First-principles data

* YScZn10 (space group Pmmm): r²SCAN theoretical band gap 0.00 eV
* CuBSeS (space group I212121): HSE theoretical band gap 2.58 eV
* SiAsCl (space group R3m): HSE theoretical band gap 2.67 eV
* Tl2MnBr4Cl2 (space group I4/mmm): HSE theoretical band gap 1.08 eV